Cs₂CeInBr₆ [Pmmn] by r²SCAN+U → mean Bader basin volume V_Bader of Cs 42.4 Å³, mean Bader basin volume V_Bader of Ce 20.8 Å³, mean Bader basin volume V_Bader of In 31.5 Å³, mean Bader basin volume V_Bader of Br 44.0 Å³
Ta₂O₅ [C2] by r2SCAN meta-GGA → mean Bader basin volume V_Bader of Ta 9.9 Å³, mean Bader basin volume V_Bader of O 11.8 Å³
Ca3CoRhO6 [C2/c] by r²SCAN+U → mean Bader basin volume V_Bader of Ca 11.4 Å³, mean Bader basin volume V_Bader of Co 10.3 Å³, mean Bader basin volume V_Bader of Rh 10.1 Å³, mean Bader basin volume V_Bader of O 12.7 Å³
V₂RhPd₂ [I4/mmm] by r2SCAN meta-GGA → mean Bader basin volume V_Bader of V 10.1 Å³, mean Bader basin volume V_Bader of Rh 17.1 Å³, mean Bader basin volume V_Bader of Pd 16.5 Å³
La₂Au₇Al₃ [P2/m] by r2SCAN meta-GGA → mean Bader basin volume V_Bader of La 22.0 Å³, mean Bader basin volume V_Bader of Au 23.8 Å³, mean Bader basin volume V_Bader of Al 10.6 Å³
LiAu₂Zn₂ [C2/m] by r2SCAN meta-GGA → mean Bader basin volume V_Bader of Li 3.2 Å³, mean Bader basin volume V_Bader of Au 22.6 Å³, mean Bader basin volume V_Bader of Zn 13.6 Å³
Y₂PdAg [P2₁/m] by r2SCAN meta-GGA → mean Bader basin volume V_Bader of Y 17.1 Å³, mean Bader basin volume V_Bader of Pd 30.4 Å³, mean Bader basin volume V_Bader of Ag 29.3 Å³
Y₂Fe₁₂P₇ [P6̄] by r2SCAN meta-GGA → mean Bader basin volume V_Bader of Y 13.4 Å³, mean Bader basin volume V_Bader of Fe 10.7 Å³, mean Bader basin volume V_Bader of P 15.7 Å³